{"formula": "triclinic AsCdGePSn", "sg": "P1", "xc": "r2SCAN+rVV10", "net magnetization [μ_B/atom]": 0.00}
{"formula": "tetragonal GePr5Si2", "sg": "I4/mcm", "xc": "DFT (r2SCAN)", "remark": "4f moments left out", "net magnetization [μ_B/atom]": 0.12}
{"formula": "tetragonal BeGeP2", "sg": "I-42d", "xc": "optB86b-vdW", "net magnetization [μ_B/atom]": 0.00}
{"formula": "hexagonal B6Hf2Ta", "sg": "P6/mmm", "xc": "DFT (r2SCAN)", "net magnetization [μ_B/atom]": 0.00}
{"formula": "tetragonal GePt2", "sg": "I4/mmm", "xc": "DFT (r2SCAN)", "net magnetization [μ_B/atom]": 0.00}
{"formula": "YZn12", "sg": "I4/mmm", "xc": "DFT (r2SCAN)", "net magnetization [μ_B/atom]": 0.00}
{"formula": "AgIn5Te8", "sg": "P-42m", "xc": "hybrid DFT (HSE06)", "net magnetization [μ_B/atom]": 0.00}
{"formula": "orthorhombic B2Co5Ga", "sg": "Immm", "xc": "DFT (r2SCAN)", "net magnetization [μ_B/atom]": 0.75}
{"formula": "Hf2InC MAX phase", "sg": "P63/mmc", "xc": "DFT (r2SCAN)", "net magnetization [μ_B/atom]": 0.00}
{"formula": "orthorhombic Na2O3V", "sg": "Pnma", "xc": "DFT (r2SCAN)", "remark": "the magnetic order is undecided", "net magnetization [μ_B/atom]": 0.17}
{"formula": "cubic HfN4Y3", "sg": "Pm-3m", "xc": "DFT (r2SCAN)", "net magnetization [μ_B/atom]": 0.00}
{"formula": "cubic InZr3", "sg": "Pm-3m", "xc": "revTPSS", "net magnetization [μ_B/atom]": 0.00}